Simulation summary

monoclinic BiSbGeO5 (Cm)
functional: PBEsol
remark: without LO-TO splitting
highest-frequency Γ mode without LO–TO splitting: 839 cm⁻¹

InZn (I41/amd), on the lattice of InSn
functional: r²SCAN+D3(BJ)-ATM
average DOS within approximately ±0.2 eV of the Fermi level: 0.445 states/eV per atom
mean Fermi speed: 13.19 10⁵ m/s

Fe5Ni (P4/mmm)
functional: HISS
remark: not the ground state
average DOS within approximately ±0.2 eV of the Fermi level: 0.333 states/eV per atom
spin polarization near the Fermi level: -34.43 %
maximum site-projected spin moment: 3.230 μB

trigonal Co2AlSi2 (P-3m1), under biaxial strain of +1.5% in the (10-10) plane, other dimensions fixed
functional: HSE06
remark: without LO-TO splitting
highest-frequency Γ mode without LO–TO splitting: 408 cm⁻¹

AlGa3S4Te2 (Cm)
functional: r2SCAN
mean electronic dielectric constant ε_∞: 5.670
directionally averaged long-wavelength refractive index: 2.381

tetragonal CdAs2 (I4122), (110) plane strained biaxially by -4.5%
functional: optPBE-vdW
average volume per atom: 25.0 Å³/atom

orthorhombic Cs2MgBrClI2 (Immm)
functional: LDA
arithmetic mean of the Voigt and Reuss shear moduli: 6.67 GPa
Young's modulus (Voigt–Reuss–Hill average): 18.11 GPa
isotropic Poisson ratio (VRH): 0.357
v_L (polycrystal): 2.595 km/s
v_t (polycrystal): 1.223 km/s

tetragonal CaZnGa2Al (I-4m2)
functional: r2SCAN
a-axis lattice constant: 4.159 Å
length of lattice vector c: 11.04 Å
crystallographic density D_x: 4.730 g/cm3
mean NN distance: 2.657 Å
minimum first-shell distance around Zn: 2.578 Å
largest Zn–ligand distance in the first coordination shell: 2.578 Å